DFT results

* ZrWC2, thin film exposing the (11-20) face, roughly 9 angstroms thick, using the ordered phase's crystallographic axes, outermost tungsten atoms replaced by molybdenum: DFT (PBE) vacuum work function 3.27 eV
* PtAu2Cu9 (P-3m1): EAM (force field) G_VRH 31.98 GPa, E_Hill 86.72 GPa, elastic modulus C11 163.0 GPa, elastic modulus C12 76.42 GPa, elastic modulus C13 60.83 GPa, elastic modulus C33 179.8 GPa